First-principles data

Q: What does BEEF-vdW on rev-vdW-DF2 geometries give for an ordered monolayer of the alcohol C4H10O (R-OH → RO* + ½ H2, R = butyl) on bare W(110) substrate (coverage 4.04 molecules nm⁻², 2 per surface cell) (remark: this kind of calculation missed its lab check; such changes were mostly too negative)?
A: The change in work function on coating is -2.13 eV.

Task: estimate the r2SCAN+rVV10 on rev-vdW-DF2 geometries result for an ordered monolayer of the aminosilane C14H16F17NSi (O-H* + R-SiMe2(NMe2) → O-SiMe2R* + HNMe2, R = 1H,1H,2H,2H-perfluorodecyl) on (0001)-oriented alpha-quartz SiO2 substrate with 9.7 geminal surface hydroxyls per nm² (coverage 1.95 molecules nm⁻², 2 per surface cell) (remark: this kind of calculation missed its lab check; such changes were mostly too negative).
Answer: change in work function on coating (the step in the vacuum level, with no band bending) -0.20 eV

Q: What does r2SCAN+rVV10 on rev-vdW-DF2 geometries give for an ordered monolayer of the amine C18H39N (R-NH2 → RNH2*, R = octadecyl) on bare Cu(100) substrate (coverage 5.26 molecules nm⁻², 2 per surface cell) (remark: this kind of calculation missed its lab check; such changes were mostly too negative; not every molecule is bonded to the surface)?
A: The change in work function on coating is -2.21 eV.

Q: What does rev-vdW-DF2 give for an ordered monolayer of the phosphonic acid C18H39O3P (R-PO(OH)2 → RPO3* + H2, R = octadecyl) on bare Mo(110) (3.58 molecules per nm², 1 per cell) (remark: this kind of calculation missed its lab check; such changes were mostly too negative)?
A: The change in work function on coating is -1.87 eV.